According to PBEsol, La2CoRhSi6 (Amm2, No. 38) has a density of electronic states g(E) within roughly 0.4 eV on either side of the Fermi level of 0.355 states/eV per atom, a Hill-averaged shear modulus GH of 73.09 GPa, a Hill-averaged Young's modulus of 183.8 GPa, a frequency of the highest optical mode at Γ in the computed cell of 398.2 cm⁻¹, a mixing energy relative to LaCoSi3 and LaRhSi3 in the I4mm structure of -1.510 meV per atom and a Poisson's ratio νH in the Hill approximation of 0.257.
At the r2SCAN level, TaGaCo2 (I4/mmm, No. 139) shows a density of electronic states g(E) within roughly 0.4 eV on either side of the Fermi level of 0.218 states/eV per atom, a near-EF spin polarization of 87.33 %, a frequency of the highest optical mode at Γ in the computed cell of 250.5 cm⁻¹ and a highest spin moment of any atom of 1.153 μ_B.
At the rVV10+SOC level, Fe3RuCu2Al6 (I4mm, No. 107) shows a density of electronic states g(E) within roughly 0.4 eV on either side of the Fermi level of 0.738 states/eV per atom, a highest spin moment of any atom of 0.742 μ_B and a highest atom-resolved orbital moment mL in absolute value of 0.039 μ_B.
At the HSE06 level, BaGaSi (P-6m2) shows a density of electronic states g(E) within roughly 0.4 eV on either side of the Fermi level of 0.371 states/eV per atom.
According to optPBE-vdW, Zr2InAs (Cm, No. 8) has a density of electronic states g(E) within roughly 0.4 eV on either side of the Fermi level of 0.567 states/eV per atom.
According to SCAN+rVV10, Ru2Rh4In5Ga (I4mm) (+2% uniaxial strain along [110]) has a density of electronic states g(E) within roughly 0.4 eV on either side of the Fermi level of 0.384 states/eV per atom.
According to MVS, Co2VSi3 (P-4m2) has a density of electronic states g(E) within roughly 0.4 eV on either side of the Fermi level of 0.433 states/eV per atom.
At the HSE06 level, Sc4InGa (Amm2, No. 38) shows a density of electronic states g(E) within roughly 0.4 eV on either side of the Fermi level of 0.912 states/eV per atom.
According to PBEsol, SrLi (P4/mmm, No. 123) has a density of electronic states g(E) within roughly 0.4 eV on either side of the Fermi level of 0.953 states/eV per atom, a Hill-averaged shear modulus GH of 7.58 GPa, a Hill-averaged Young's modulus of 19.00 GPa, a frequency of the highest optical mode at Γ in the computed cell of 238.2 cm⁻¹, a Poisson's ratio νH in the Hill approximation of 0.254 and an isotropic aggregate VP of 3.280 km s⁻¹.
At the rVV10 level, Zr3TiSe2Te6 (P2/m, No. 10) (+1% biaxial strain in the (001) plane) shows a density of electronic states g(E) within roughly 0.4 eV on either side of the Fermi level of 0.393 states/eV per atom, an E_strained − E_unstrained of 1.142 meV per atom and an average in-plane stress (tensile positive) of 0.638 GPa.
At the r2SCAN level, Hf2TaNbGe2 (Immm, No. 71) shows a density of electronic states g(E) within roughly 0.4 eV on either side of the Fermi level of 0.443 states/eV per atom and a frequency of the highest optical mode at Γ in the computed cell of 280.0 cm⁻¹.
At the OFR2 level, Au2InSn2Sb (P-4m2, No. 115) shows a density of electronic states g(E) within roughly 0.4 eV on either side of the Fermi level of 0.416 states/eV per atom.
At the LDA level, Sc2MnFeAu8 (I4/mmm, No. 139) shows a density of electronic states g(E) within roughly 0.4 eV on either side of the Fermi level of 0.571 states/eV per atom, a near-EF spin polarization of -32.33 % and a highest spin moment of any atom of 3.872 μ_B.
According to PBEsol, Ti2TaMoNb2C6 (C2, No. 5) (-1% biaxial strain in the (001) plane) has a density of electronic states g(E) within roughly 0.4 eV on either side of the Fermi level of 0.337 states/eV per atom, an E_strained − E_unstrained of 4.183 meV per atom and an average in-plane stress (tensile positive) of -6.496 GPa.
At the r2SCAN level, CrCo3 (Pm-3m, No. 221) shows a density of electronic states g(E) within roughly 0.4 eV on either side of the Fermi level of 0.925 states/eV per atom, a near-EF spin polarization of -15.18 %, a frequency of the highest optical mode at Γ in the computed cell of 316.4 cm⁻¹ and a highest spin moment of any atom of 3.034 μ_B.
According to BEEF-vdW, CaCdGe (P4/nmm) has a density of electronic states g(E) within roughly 0.4 eV on either side of the Fermi level of 0.234 states/eV per atom.
According to LDA, La4SnSe2S (I4/mmm, No. 139) has a density of electronic states g(E) within roughly 0.4 eV on either side of the Fermi level of 0.500 states/eV per atom.
According to mBEEF, NiCoS2 (P-4m2, No. 115) (+0.5% uniaxial strain along [100]) has a density of electronic states g(E) within roughly 0.4 eV on either side of the Fermi level of 0.664 states/eV per atom, a near-EF spin polarization of 7.75 % and a highest spin moment of any atom of 1.960 μ_B.
At the LDA level, HfNb2Au9 (P-3m1, No. 164) (on the lattice of Nb2VAu9) (remark: doubtful: a missing or small moment may come from starting with too little spin, or none) shows a density of electronic states g(E) within roughly 0.4 eV on either side of the Fermi level of 1.406 states/eV per atom.
According to PBEsol, TaNbNi (P4/nmm, No. 129) has a density of electronic states g(E) within roughly 0.4 eV on either side of the Fermi level of 0.844 states/eV per atom.
According to vdW-DF2, NiPt2Co (P4/mmm, No. 123) has a density of electronic states g(E) within roughly 0.4 eV on either side of the Fermi level of 1.318 states/eV per atom, a near-EF spin polarization of -59.13 % and a highest spin moment of any atom of 1.886 μ_B.
At the r2SCAN+rVV10 level, MgZn3Zr4Rh4 (I4mm, No. 107) (-2.4% uniaxial strain along [001]) shows a density of electronic states g(E) within roughly 0.4 eV on either side of the Fermi level of 0.574 states/eV per atom, an E_strained − E_unstrained of 4.243 meV per atom and a uniaxial stress (+ tensile, − compressive) of -3.634 GPa.
At the WC level, B1 zirconium nitride shows a density of electronic states g(E) within roughly 0.4 eV on either side of the Fermi level of 0.333 states/eV per atom.
According to PBEsol, InAl5N4Sb2 (R3) has a density of electronic states g(E) within roughly 0.4 eV on either side of the Fermi level of 0.091 states/eV per atom, a Hill-averaged shear modulus GH of 29.27 GPa, a Hill-averaged Young's modulus of 78.72 GPa, a C11 of 153.8 GPa, a C12 of 66.83 GPa and a C13 of 48.99 GPa.